r²SCAN run on Ti₅Nb₂Mo₅ (No. 12) finished: shear modulus = 53.5 GPa, Young's modulus = 146 GPa, Poisson ratio = 0.37, density = 7.69 g/cm³, hydrostatic bulk modulus = 181 GPa, universal anisotropy index = 1.0
r²SCAN run on Mg₃AgBi (No. 11) finished: shear modulus = 17.0 GPa, Young's modulus = 45.4 GPa, Poisson ratio = 0.33, density = 5.52 g/cm³, hydrostatic bulk modulus = 44.5 GPa, universal anisotropy index = 0.59
r²SCAN run on BaTiGe₂O₇ (No. 5) finished: shear modulus = 54.1 GPa, Young's modulus = 138 GPa, Poisson ratio = 0.28, density = 4.99 g/cm³, hydrostatic bulk modulus = 98.3 GPa, universal anisotropy index = 1.3
r2SCAN+rVV10 run on C₄H₂O₄Pb (No. 14) finished: shear modulus = 12.4 GPa, Young's modulus = 31.2 GPa, Poisson ratio = 0.26, density = 4.18 g/cm³, hydrostatic bulk modulus = 21.1 GPa, universal anisotropy index = 0.53
r²SCAN run on Sc₂CoGa (No. 225) finished: shear modulus = 58.0 GPa, Young's modulus = 144 GPa, Poisson ratio = 0.24, density = 5.21 g/cm³, hydrostatic bulk modulus = 92.6 GPa, universal anisotropy index = 0.62
r²SCAN run on Sr2ZnGe2O7 (P-421m) finished: shear modulus = 38.4 GPa, Young's modulus = 100 GPa, Poisson ratio = 0.31, density = 4.67 g/cm³, hydrostatic bulk modulus = 86.5 GPa, universal anisotropy index = 0.16
r²SCAN run on Ni3Pt2Cu3 (Pmmm) finished: shear modulus = 75.0 GPa, Young's modulus = 200 GPa, Poisson ratio = 0.34, density = 12.9 g/cm³, hydrostatic bulk modulus = 204 GPa, universal anisotropy index = 1.1
r²SCAN run on TiCrIr₆ (No. 187) finished: shear modulus = 180 GPa, Young's modulus = 452 GPa, Poisson ratio = 0.26, density = 18.6 g/cm³, hydrostatic bulk modulus = 308 GPa, universal anisotropy index = 0.14
r²SCAN run on YMgRh2 (P4/mmm) finished: shear modulus = 51.4 GPa, Young's modulus = 135 GPa, Poisson ratio = 0.31, density = 7.64 g/cm³, hydrostatic bulk modulus = 119 GPa, universal anisotropy index = 0.15
r2SCAN+rVV10 run on Ag₂Ge₃Te₄ (No. 12) finished: shear modulus = 22.8 GPa, Young's modulus = 56.3 GPa, Poisson ratio = 0.24, density = 6.58 g/cm³, hydrostatic bulk modulus = 30.7 GPa, universal anisotropy index = 3.3
r²SCAN run on TaNbC₂ (No. 123) finished: shear modulus = 224 GPa, Young's modulus = 547 GPa, Poisson ratio = 0.22, density = 11.1 g/cm³, hydrostatic bulk modulus = 326 GPa, universal anisotropy index = 0.23
r2SCAN+U run on MnGe(SO4)3 (R3c) finished: shear modulus = 32.4 GPa, Young's modulus = 83.7 GPa, Poisson ratio = 0.29, density = 3.16 g/cm³, hydrostatic bulk modulus = 53.1 GPa, universal anisotropy index = 3.0
r²SCAN run on Sr₂Pd₃AgAs₄ (No. 115) finished: shear modulus = 32.2 GPa, Young's modulus = 86.3 GPa, Poisson ratio = 0.34, density = 7.32 g/cm³, hydrostatic bulk modulus = 89.0 GPa, universal anisotropy index = 0.25
r²SCAN run on Hf₂Fe₃Ge (No. 166) finished: shear modulus = 101 GPa, Young's modulus = 250 GPa, Poisson ratio = 0.24, density = 11.3 g/cm³, hydrostatic bulk modulus = 157 GPa, universal anisotropy index = 0.20
r²SCAN run on ScMg₂Cu (No. 139) finished: shear modulus = 31.7 GPa, Young's modulus = 80.3 GPa, Poisson ratio = 0.27, density = 3.34 g/cm³, hydrostatic bulk modulus = 57.4 GPa, universal anisotropy index = 1.3
r2SCAN+rVV10 run on K₃BiTe₃ (No. 198) finished: shear modulus = 7.7 GPa, Young's modulus = 19.3 GPa, Poisson ratio = 0.26, density = 4.34 g/cm³, hydrostatic bulk modulus = 13.4 GPa, universal anisotropy index = 0.08
r²SCAN run on La₂Ni₄Ge₃Si (No. 115) finished: shear modulus = 54.9 GPa, Young's modulus = 143 GPa, Poisson ratio = 0.31, density = 7.49 g/cm³, hydrostatic bulk modulus = 123 GPa, universal anisotropy index = 0.55
r²SCAN run on RbLiZn₂O₃ (No. 136) finished: shear modulus = 37.7 GPa, Young's modulus = 98.1 GPa, Poisson ratio = 0.30, density = 4.96 g/cm³, hydrostatic bulk modulus = 82.1 GPa, universal anisotropy index = 0.12
r²SCAN run on Ag3Zn2Al2 (P-1) finished: shear modulus = 34.1 GPa, Young's modulus = 91.7 GPa, Poisson ratio = 0.35, density = 7.57 g/cm³, hydrostatic bulk modulus = 98.3 GPa, universal anisotropy index = 0.87
r²SCAN run on Pb2O3 (P21/c) finished: shear modulus = 37.1 GPa, Young's modulus = 96.0 GPa, Poisson ratio = 0.29, density = 9.82 g/cm³, hydrostatic bulk modulus = 77.0 GPa, universal anisotropy index = 0.45; vs experiment: density = 10.05 g/cm³ (monoclinic)
r²SCAN run on ZrTiSnC (P-3m1) finished: shear modulus = 92.0 GPa, Young's modulus = 226 GPa, Poisson ratio = 0.23, density = 6.80 g/cm³, hydrostatic bulk modulus = 139 GPa, universal anisotropy index = 0.05
r²SCAN run on SrCa₃Pt₄ (No. 123) finished: shear modulus = 23.7 GPa, Young's modulus = 64.1 GPa, Poisson ratio = 0.35, density = 9.43 g/cm³, hydrostatic bulk modulus = 73.7 GPa, universal anisotropy index = 0.90
r²SCAN run on Sr2CuInO3S (P4/nmm) finished: shear modulus = 39.0 GPa, Young's modulus = 103 GPa, Poisson ratio = 0.32, density = 5.55 g/cm³, hydrostatic bulk modulus = 91.3 GPa, universal anisotropy index = 0.46
r2SCAN+U run on Mg2NiWO6 (R3) finished: shear modulus = 85.2 GPa, Young's modulus = 219 GPa, Poisson ratio = 0.28, density = 6.17 g/cm³, hydrostatic bulk modulus = 169 GPa, universal anisotropy index = 0.10